Computed values

* WMn (space group Pm-3m): r2SCAN meta-GGA (remark: doubtful: it includes the strain energy of another functional's geometry) energy relative to the Cmmm structure 123.8 meV/atom
* tantalum pentoxide (space group Cmmm), relaxed from P2/m: CHGNet 0.3.0+D3(BJ) (machine-learned potential) energy relative to the Cmmm structure 0.00 meV/atom
* PbSrZr2O6 (space group P4/mmm): WC (remark: doubtful: it includes the strain energy of another functional's geometry) energy relative to the Cmmm structure 34.86 meV/atom
* TiMo (space group Pm-3m): WC (remark: doubtful: it includes the strain energy of another functional's geometry) energy relative to the Cmmm structure 49.64 meV/atom
* TiFeH2 (space group Pmma): MACE-MPA-0 (machine-learned potential) energy relative to the Cmmm structure 24.29 meV/atom
* NbW (space group R-3m): DFT (PBE) (remark: doubtful: it includes the strain energy of another functional's geometry) energy relative to the Cmmm structure 460.0 meV/atom
* Mg3ZnO4 (space group Pm-3m): r2SCAN meta-GGA (remark: doubtful: it includes the strain energy of another functional's geometry) energy relative to the Cmmm structure -0.41 meV/atom
* RuCo (space group Pm-3m): PW91 (remark: doubtful: it includes the strain energy of another functional's geometry) energy relative to the Cmmm structure -48.67 meV/atom
* bismuth tantalate (space group I41/a): PW91 energy relative to the Cmmm structure -143.6 meV/atom
* RhCo (space group R-3m): PW91 (remark: not the ground state; doubtful: it includes the strain energy of another functional's geometry) energy relative to the Cmmm structure -138.8 meV/atom
* AgAl (space group R-3m), initial structure: CuPt type: EAM (force field) (remark: doubtful: it relaxed to a cell whose proportions differ from the given one's by over 8%) energy relative to the Cmmm structure -26.73 meV/atom
* VNbS4 (space group P2/m): r2SCAN meta-GGA (remark: doubtful: it includes the strain energy of another functional's geometry) energy relative to the Cmmm structure -46.42 meV/atom
* AgZr2 (space group I4/mmm): MEAM (force field) energy relative to the Cmmm structure -46.91 meV/atom
* CoFe (space group Pm-3m): MACE-MPA-0 (machine-learned potential) energy relative to the Cmmm structure -54.11 meV/atom
* CoNi3 (space group P63/mmc): PET-OMat-S (machine-learned potential) energy relative to the Cmmm structure 5.20 meV/atom
* BiTaSe4 (space group I41/a): DFT-LDA (remark: doubtful: it includes the strain energy of another functional's geometry) energy relative to the Cmmm structure 11.83 meV/atom